Simulation summary

When H2 adsorbed on a full inhibitor layer of benzaldehyde (bound by benzaldehyde → C7H5O* + ½ H2; 2.5 per nm²) on clean Ru(0001) surface (1.57 nm² cell) is calculated with optB88-vdW//r2SCAN+rVV10 (remark: r2SCAN+rVV10 missed its lab check on layers' densities and losses; includes a rearrangement of the surface), the ΔE_ads for the molecularly adsorbed state (negative = stable) is 0.00 eV.

We ran r2SCAN+rVV10 on H2 adsorbed on amorphous HfO₂ at an OH density of 6.7 per nm² on which Ru(dmpd)2 has reacted with a surface O-H* to give O-Ru(dmpd)* and Hdmpd (1.19 nm² cell) (remark: one patch of a glass that a learned potential made; the precursor's own reaction is doubtful) and found that its adsorption-induced change in cell dipole moment, positive with the positive end outward is 0.17 e Å, its zero-point correction to the adsorption energy, ΔE_ZPE is 0.16 eV and its harmonic adsorption entropy at 250 °C and 1 bar is -124 J/(mol K).

We ran r2SCAN+rVV10 on methoxo(methyl)bis(methylcyclopentadienyl)hafnium adsorbed on a-Si₃N₄ with 4.3 F/nm² and 4.3 NH/nm² (1.16 nm² cell) (remark: one patch of a glass that a learned potential made; the slab has a lower form) and found that its d(O_ads–H_surf), shortest is 1.99 Å and its q_Bader of the adsorbed molecule is 0.04 e.

When the reaction RuO4 → RuO3* + O* at a full inhibitor layer of 2,2,6,6-tetramethyl-3,5-heptanedione (enol) (bound by Hthd → C11H19O2* + ½ H2; 1.7 per nm²) on bare TiN(100) (1.78 nm² cell, gas at 10 Pa) is calculated with transition-state theory on rev-vdW-DF2//r2SCAN+rVV10 (remark: not checked against measurements; from a constrained structure, not a true saddle; its electronic state is in doubt; no saddle was found; other bonds change too; with estimated vibrations), the common logarithm of the net per-site reaction rate in s⁻¹ at 150 °C, competition from other reactions ignored is 4.3, the common logarithm of the net per-site reaction rate in s⁻¹ at 250 °C, competition from other reactions ignored is 4.3 and the common logarithm of the net per-site reaction rate in s⁻¹ at 350 °C, competition from other reactions ignored is 4.2.

When bis(2,4-dimethylpentadienyl)ruthenium adsorbed on clean Cu(111) surface (1.48 nm² cell, gas at 10 Pa) is calculated with transition-state theory on optB88-vdW//r2SCAN+rVV10 (remark: not checked against measurements), the log10 of the equilibrium fractional coverage by the intact molecule at 250 °C, ignoring reactions is -3.9.

When the reaction [C3H5O]* + HfCl4 → Cl* + [C3H5O]HfCl3 at a full inhibitor layer of acetone (bound by acetone → C3H5O* + ½ H2; 4.7 per nm²) on clean W(110) surface (1.48 nm² cell) is calculated with optB88-vdW//r2SCAN+rVV10 (remark: not checked against measurements; the top may be a constrained point on the way into the layer), the TS energy relative to separated reactants is -0.44 eV.

When Mo(CO)6 adsorbed on a full inhibitor layer of octylphosphonic acid (bound by OctPO3H2 → PC8H18O3* + ½ H2; 5.9 per nm²), less one molecule per cell, on clean Mo(110) surface (1.54 nm² cell) is calculated with transition-state theory on r2SCAN+rVV10 (remark: not checked against measurements; the reference layer relaxed to a lower form; with estimated vibrations), the Arrhenius activation energy of molecular desorption at 250 °C is 0.47 eV, the log10 of the desorption prefactor of the molecularly adsorbed species in s⁻¹ at 250 °C is 16.4, the log10 of the rate coefficient for molecular desorption in s⁻¹ at 150 °C is 10.8, the log10 of the rate coefficient for molecular desorption in s⁻¹ at 250 °C is 11.9 and the log10 of the rate coefficient for molecular desorption in s⁻¹ at 350 °C is 12.6.

We ran r2SCAN+rVV10 on the reaction O-H* + MoO2Cl2 → O-MoOCl2(OH)* on Si₀.₅Ge₀.₅(100) with OH on each dimer's Si and H on its Ge, on alternate sides of the row (1.22 nm² cell) (remark: this method missed its lab check on barriers; one random arrangement of the alloy) and found that its TS energy relative to separated reactants is 0.04 eV.

We ran r2SCAN+rVV10 on the reaction O-H* + MoF6 → O-MoF5* + HF (with that O pulled off the surface in the product's settled form) on amorphous InGaZnO4 with 6.9 OH per nm² (1.16 nm² cell) (remark: one patch of a glass that a learned potential made; other bonds change too; the slab has a lower form) and found that its length of the new Mo-O bond in the product is 1.73 Å.

When the reaction Ru(acac)2(CO)2 → Ru(acac)(CO)2* + acac* (opening one of the surface's Si-Si bonds; Ru(acac)2(CO)2 = bis(acetylacetonato)dicarbonylruthenium) on H-passivated Si(100)-2×1 with each dimer atom bonded to one H (2.36 nm² cell) is calculated with rev-vdW-DF2//r2SCAN+rVV10 (remark: r2SCAN+rVV10 missed its lab check on barriers; a higher saddle may lie on the way; a lower path may exist; the saddle may be that of another motion), the ΔE‡ (from the adsorbed state) is 1.60 eV, the TS energy relative to separated reactants is 1.06 eV and the highest barrier measured from an on-path minimum is 1.55 eV.

We ran optB88-vdW//r2SCAN+rVV10 on the reaction O-[C3H9Si]* + ZrCp(NMe2)3 → O-Zr(C5H5)(NMe2)2* + [C3H9Si]NMe2 (ZrCp(NMe2)3 = (cyclopentadienyl)tris(dimethylamido)zirconium) at a full inhibitor layer of (dimethylamino)trimethylsilane (bound by SiMe3(NMe2) + H* → SiC3H9* + C2H7N; 2.8 per nm²), less one molecule per cell, on OH-terminated amorphous SiO₂ (4.1 OH nm⁻²) (1.45 nm² cell) (remark: not checked against measurements; one patch of a glass that a learned potential made; the slab has a lower form) and found that its energy of the separated products relative to the separated reactants is 0.16 eV.

When the reaction Ru(C6H6)(chd) → Ru(C6H6)* + chd* (Ru(C6H6)(chd) = (benzene)(1,3-cyclohexadiene)ruthenium) on clean C54-TiSi₂(001) surface (1.57 nm² cell) is calculated with RPBE//r2SCAN+rVV10 (remark: not checked against measurements; the slab has a lower form), the reaction energy from the separated reactants to the adsorbed products is -2.06 eV.

When tricarbonyl(trimethylenemethane)ruthenium adsorbed on a full inhibitor layer of aniline (bound by aniline + OH* → C6H6N* + H2O; 3.6 per nm²) on wurtzite CoO(0001) with 5.7 bridging OH per nm² (a model of cobalt's native oxide) (1.40 nm² cell, gas at 10 Pa) is calculated with transition-state theory on rev-vdW-DF2//r2SCAN+rVV10 (remark: not checked against measurements; this method nearly closes the oxide's gap; with estimated vibrations), the log10 of the equilibrium fractional coverage by the intact molecule at 250 °C, ignoring reactions is -9.1.

We ran optB88-vdW//r2SCAN+rVV10 on H2 adsorbed on amorphous TiO2 with 4.1 OH per nm², carrying the product of O-H* + Ru(chd)(CO)3 → O-Ru(CO)3(chd·H)* (1.46 nm² cell) (remark: not checked against measurements; one patch of a glass that a learned potential made) and found that its ΔE_ads for the molecularly adsorbed state (negative = stable) is -0.13 eV.

When the reaction O-H* + Ru(EtCp)(NC4H4) → O-Ru(NC4H4)* + EtCpH (Ru(EtCp)(NC4H4) = (ethylcyclopentadienyl)(pyrrolyl)ruthenium) on native oxide of tungsten, modeled as amorphous WO₃ with 4.1 OH per nm² (1.46 nm² cell, gas at 10 Pa) is calculated with transition-state theory on rev-vdW-DF2//r2SCAN+rVV10 (remark: this method missed its lab check on sticking probabilities; a lower path may exist; one patch of a glass that a learned potential made), the common logarithm of the net per-site reaction rate in s⁻¹ at 150 °C, competition from other reactions ignored is -9.3, the common logarithm of the net per-site reaction rate in s⁻¹ at 250 °C, competition from other reactions ignored is -6.6, the common logarithm of the net per-site reaction rate in s⁻¹ at 350 °C, competition from other reactions ignored is -4.9 and the common logarithm of the net per-site reaction rate in s⁻¹ at 450 °C, competition from other reactions ignored is -3.8.

When the reaction Ru(EtCp)2 → C14H17Ru* + H* (by C-H scission, on the surface's metal atoms; Ru(EtCp)2 = bis(ethylcyclopentadienyl)ruthenium) on bare cubic TaN(100), distorted (1.54 nm² cell) is calculated with optB88-vdW//r2SCAN+rVV10 (remark: not checked against measurements; a structure isn't fully relaxed; its electronic state is in doubt; the ideal slab's distortion is peculiar to this cell), the reaction energy from the separated reactants to the adsorbed products, with the surface annealed is -2.05 eV.